With AM05, we obtain for the LiAuS2(100) surface in C2/m, monoclinic (6.7 Å slab) a surface energy of 0.22 J/m².